Calculations on an N atom (bonded to H and 2 C) of intact adsorbed imidazole on hydroxylated monoclinic ZrO2(-111), with 4.5 bridging OH per nm² (coverage 0.75 per nm²) with r²SCAN ΔSCF on r²SCAN+rVV10 geometries (remark: not checked against measurements) yield a core-level N 1s binding-energy shift (relative to N bonded to H and 2 C in gaseous imidazole) of -0.17 eV, an initial-state part of the N 1s shift (relative to N bonded to H and 2 C in gaseous imidazole) of 0.99 eV and a final-state (screening) part of the N 1s shift (relative to N bonded to H and 2 C in gaseous imidazole) of -1.16 eV. With HSE06 ΔSCF on r²SCAN+rVV10 geometries, we obtain for an N atom (bonded to H, N and C) of intact adsorbed benzotriazole on anatase TiO2(001) hydroxylated to 4.7 terminal OH groups/nm² (coverage 0.78 × 10¹⁴ cm⁻²) (remark: not checked against measurements; the real surface's full reconstruction is left out) a core-level N 1s binding-energy shift (relative to N bonded to H, C and N in gaseous benzotriazole) of -0.09 eV.